Task: estimate the DD-RSH-CAM result for a Mn dopant on a C site in 4H-silicon carbide (on the 2a site with 4 Si neighbours at a mean 1.89 Å).
Answer: distance between Mn and its nearest neighbor C in the +3 charge state 2.14 angstrom, Mn displacement from the ideal lattice site, charge state +3 1.19 angstrom, distance between Mn and its nearest neighbor C in the +2 charge state 2.10 angstrom, Mn displacement from the ideal lattice site, charge state +2 1.41 angstrom, distance between Mn and its nearest neighbor Si in the +1 charge state 2.20 angstrom and Mn displacement from the ideal lattice site, charge state +1 1.07 angstrom